Simulation summary

HSE run on monoclinic ordered Sn0.5Si2.5N4 (Pm) finished: calculated band gap = 4.65 eV
mBEEF run on wolframite indium niobate, Pb_Nb defect, 1/4 substitution finished: net spin moment of the cell = 1 μB, largest spin moment on one atom = 0.120 μB